Simulation summary

| formula | symmetry | functional | formation energy [eV per atom] |
|---|---|---|---|
| Fr2FeS2 | Ibam | r2SCAN+rVV10 | -1.06 |
| WSr2Na3O6 | C2/m | r2SCAN+U | -2.38 |
| FrLa2F7 | Cmmm | r2SCAN meta-GGA | -4.12 |
| IrTlNa2Cl8 | P2/m | r2SCAN+rVV10 | -1.26 |
| TaCoNi2 | P4/mmm | r2SCAN meta-GGA | -0.23 |
| CrAlGaF6 | C2 | r2SCAN+U | -2.92 |
| SnPd6Sr2P | R-3m | r2SCAN meta-GGA | -0.72 |
| C13H10BrN5O8 | P1 | r2SCAN+rVV10 | -0.18 |
| ScRhGa | P-62m | r2SCAN meta-GGA | -0.91 |
| Y3CaSe4 | Cmmm | r2SCAN meta-GGA | -2.08 |
| MgTiNiPt | F-43m | r2SCAN meta-GGA | -0.64 |
| AgK2AsBr6 | R-3 | r2SCAN+rVV10 | -1.07 |